First-principles data

r2SCAN ΔSCF on r2SCAN+rVV10 geometries run on a-InGaZnO₄ functionalized with OH at 6.9 groups/nm², N atom (in C8H25N4Sn; bonded to 2 C and Sn, and to Ga of the surface) of reacted Sn(NMe2)4 (turned into C8H25N4Sn (with H from the slab, on Ga and O)), surface coverage 0.86 nm⁻² (remark: not checked against measurements; one small patch, and a learned potential made the glass; the surface is metastable, as it has a lower form; other products may be lower) finished: N 1s CLS w.r.t. N coordinated to 2 C and 1 Sn in a free Sn(NMe2)4 molecule = 0.58 eV, ΔBE_initial(N 1s) vs. N bonded to 2 C and Sn in Sn(NMe2)4(g) = 1.63 eV, final-state (screening) part of the N 1s shift (relative to N bonded to 2 C and Sn in gaseous Sn(NMe2)4) = -1.05 eV
LAK on r2SCAN geometries run on amorphous InZnO_x (In/Zn = 1/2), Zn atom (bonded to 4 O; 3.92 Å from the defect) at interstitial H (charge -1; as H on metal; nearest metals Zn at 1.6 Å, Zn at 1.8 Å, Zn at 2.3 Å, Zn at 3.1 Å and In at 3.3 Å) (remark: such values missed their lab check; a learned potential made the glass; usually not the lowest form at this charge; includes a lasting rearrangement of the glass) finished: ⁶⁷Zn NMR quadrupolar coupling parameter C_Q = -23.1 MHz
ωB97M-V//r2SCAN+rVV10 run on Ru(EtCp)2 adsorbed on fluorinated monoclinic ZrO2(-111), with 18.0 F per nm², molecular adsorbate, areal density 0.75 nm⁻² (remark: not checked against measurements; the surface is metastable, as it has a lower form) finished: ΔE_ads (negative means binding) = -0.84 eV
HSE06 run on monoclinic hafnium oxide, Te substitutional on O, O site type: 3 × Hf at mean 2.08 Å, spin polarization 1 μB at q = +1 and 0 μB at q = 0 (remark: it has rearranged away from the named sites; one charge is never the lowest (negative U); the host also self-traps holes; such energies were too low in their lab check) finished: vertical emission energy for recombination of a valence band hole with the defect in charge state 0 = 1.69 eV, vertical optical ionization energy, hole to the valence band, initial charge state +1 = 3.79 eV
rev-vdW-DF2//r2SCAN+rVV10 run on α-AlF₃(11-20), reaction Al* + 3 F* + HCl(g) → Al vacancy + AlF2Cl(g) + HF(g) at a top Al atom (originally bonded to 5 F), surface unit cell of 1.39 nm² (remark: r2SCAN+rVV10 missed its lab check on which materials etch) finished: ΔE_overall per atom removed = 3.76 eV
ωB97M-V//ωB97X-D3(BJ) run on gas-phase dissociation Rh(EtCp)(CO)2⁻ → Rh(CO)2 + EtCp⁻ (remark: not checked against measurements) finished: ΔE of dissociation at 0 K = 2.49 eV
ωB97X-D3(BJ) run on gaseous Si(iBu)F3⁺, doublet, cation of: trifluoro(isobutyl)silane finished: zero-point energy = 3.489 eV
r2SCAN+rVV10 run on acetone adsorbed on Ru(0001), with a quarter layer of O in hcp hollows (2×2), molecular adsorbate, areal density 0.99 nm⁻² finished: Q_Bader(adsorbate), net = 0.03 e, work function shift upon adsorption = -1.44 eV